Calculated properties

formula, symmetry, case, functional, remark, result
oxygen vacancy near the a-ZrO2/a-Al2O3 interface, -, "a-ZrO2 side, 2.0 Å from interface 1, site with 3 Zr nearest neighbors", HSE06, one site in one model, "net spin moment (charge state -2) 0.00 μB; shortest distance across the vacancy, Zr-Zr (charge state -2) 3.04 Å; largest Hirshfeld spin of one atom, on Zr (charge state -2) 0.12 μB"
ZnSe (F-43m) with P on 3.12% of the Se sites (6.9×10²⁰ cm⁻³), -, "periodic array of neutral dopants, at the undoped r2SCAN lattice, no spin-orbit coupling", HSE06 on r²SCAN geometries, not checked against measurements, Fermi level below the valence band edge (undoped host with as many holes in jellium) 0.151 eV
"Hf0.5Zr0.5O2:(Ga,P) in the polar Pca2₁ phase, on 3.12% and 3.12% of cation sites respectively", -, "fully relaxed (zero stress), one Hf15Zr15GaPO64 SQS realization, single ferroelectric domain, Voigt axes 1 ∥ long lattice vector and 3 ∥ P counted from fluorite", r²SCAN, not checked against measurements, elastic constant C11 296 GPa; elastic constant C22 360 GPa; elastic constant C33 366 GPa; elastic constant C23 128 GPa; elastic constant C13 94 GPa; elastic constant C12 113 GPa
o-hafnium dioxide, Pca21, "oxygen interstitial paired with a titanium atom occupying a hafnium lattice site, charge +2, at a 3-fold site of O, C1 symmetry, local vibrational mode: the highest of 2, mainly a stretch of O-O", r²SCAN, -, share of the mode's kinetic energy (on the defect's O with the shorter distance to its nearest O) 0.50; share of the mode's kinetic energy (on an O 1.46 Å from the defect's O) 0.47
B1 tantalum monocarbide, -, sulfur atom occupying a tantalum lattice site, RPBE, not checked against measurements, relaxation volume 0.0 Å³; slope of the formation energy with tensile biaxial strain in the (001) plane -1 meV/%; slope of the formation energy with tensile strain under uniaxial stress along [100] 0 meV/%
polar orthorhombic (Pca21) ZrO2 with Ce on 12.5% of the cation sites, -, "film orientation (001), biaxial strain -2%, one Zr28Ce4O64 SQS, switching path: uniform, via Pbcm, oxygen through the cation planes", PBEsol, not checked against measurements, "switching barrier 122.8 meV per formula unit; energy of the reversed state relative to the start, with the dopants left in place -0.1 meV per formula unit; spontaneous polarization (half the charge switched along c) 71.0 μC/cm²"
pristine (010) facet of β-phase Ga2O3, -, "etch step *Ga + *OH + HBr(g) → *Ga-Br + H2O(g) (HBr turning OH into H2O; once the site has reacted with 1 HBr), supercell cross-section 1.37 nm²", rev-vdW-DF2//r²SCAN+rVV10, "not checked against measurements; a barrierless path may exist; the barrier may be largely the molecule's release from another site; the surface is metastable, as it has a lower form", activation barrier (from the adsorbed state) 0.46 eV; transition-state energy (relative to the separated reactants) -0.12 eV; reverse barrier (from the adsorbed products) 1.14 eV
hydroxylated bixbyite In2O3(111) with 3.4 bridging OH nm⁻², -, "reaction O-InMe2* + N2O → O-InMe(OMe)* + N2 (oxidant's insertion; following O-H* + InMe3 → O-InMe2* + CH4; the grafted In is bonded to one O and one OH of the surface), slab area 1.78 nm² per cell", r²SCAN+rVV10, not checked against measurements, "adsorption energy before reaction (negative if bound) -0.42 eV; reaction energy (from the separated reactants to the separated products) -2.58 eV; reaction energy (from the separated reactants to the adsorbed products, before desorption) -2.74 eV; desorption energy of the gaseous product 0.16 eV"
ZrO2-on-SiO2 dielectric stack on the (001) surface of silicon, -, O atom (bonded to 2 Si at 1.62 to 1.69 Å with an angle of 140°; 3.4 Å from the defect's centre; 1.0 Å into the amorphous SiO2 from the Si/SiO2 interface at the channel's upper face) at a Si dangling bond (backed by three Si) (charge -1; 0.2 Å into the Si from the Si/SiO2 interface at the channel's upper face) in a stack, r²SCAN ΔSCF on HSE06 geometries, atoms' shifts narrowly missed their lab check; one small model of the interface, core-level O 1s binding-energy shift (relative to the mean line inside the amorphous SiO2 on the channel's upper face without the defect) -1.17 eV
an extra Mg atom in amorphous Ir45Ta55, -, "relaxed from the largest voids, mean over sites", r²SCAN, a learned potential made the glass, Bader charge of Mg (at rest) 1.56 e; Bader volume of Mg (at rest) 5.0 Å³; magnetic moment of Mg (at rest) 0 μB; distance from Mg to its nearest atom (at rest) 2.52 Å
CH3 on Al/Rh-terminated RhAl(110) with 5.9 preadsorbed Cl atoms/nm², -, cell cross-section 1.01 nm^2, RPBE//rev-vdW-DF2, the same calculation in rev-vdW-DF2 missed its lab check on clean surfaces, adsorption energy (negative if bound) -0.84 eV; change in adsorption energy from the clean surface (positive if weaker) 0.52 eV
the reaction Si3H8* → SiH3SiH2SiH2* + H* on Si-terminated tetragonal WSi2(112) precovered with 12.9 O per nm², -, 1.24 nm² cell, r²SCAN+rVV10//rev-vdW-DF2, the same calculation in rev-vdW-DF2 missed its lab check on clean surfaces' barriers; the surface itself rearranges; may include a further rebuilding of the surface, reverse activation barrier from the separately adsorbed products 1.63 eV; energy of the transition state relative to the gas-phase reactant 0.40 eV
α-Al2O3, R-3c, "C on O's site next to F on O's site, charge +1, spin 1, about C1 symmetry, nucleus: Al with 5 O at 1.82 to 2.09 Å and 1 C at 2.10 Å, 2.1 Å from the atom with the most spin", HSE06, the ground state is unsure, net spin on the atom (in its Voronoi cell) 0.053 electrons; net s spin on the atom (in its PAW sphere) 0.007 electrons; net p spin on the atom (in its PAW sphere) 0.017 electrons; net d spin on the atom (in its PAW sphere) 0.012 electrons
amorphous 1:2:1 indium-gallium-zinc oxide, -, "O atom (bonded to 2 In, 1 Ga and 1 Zn; 3.54 Å from the defect) at interstitial H (charge -1; as H on metal; nearest metals Ga at 1.6 Å, Ga at 2.7 Å, Zn at 2.7 Å, Zn at 3.0 Å and Zn at 3.3 Å)", LAK on r²SCAN geometries, such values missed their lab check; a learned potential made the glass; usually not the lowest form at this charge, quadrupole coupling C_Q of ¹⁷O 4.15 MHz
clean Si(111)-2×2 with adatoms, -, "reaction Si3H8(g) → Si2H5* + SiH3* (dissociative adsorption; Si2H5 goes to the Si adatom and SiH3 to the Si rest atom) at an adatom and the nearest rest atom (bare Si and bare Si), 1.54 nm² cell", r²SCAN+rVV10, -, length of the new Si-Si bond in the product (shorter of two) 2.34 Å; length of the new Si-Si bond in the product (longer of two) 2.36 Å
"niobium (110) surface, bare before adsorption, with 9.8 × 10¹⁴ H atoms/cm² adsorbed", -, "reaction H(g) → H(surface), 0.92 nm^2 surface supercell", r²SCAN+rVV10, this method missed its lab check, mean reaction energy (from zero up to this coverage) -3.41 eV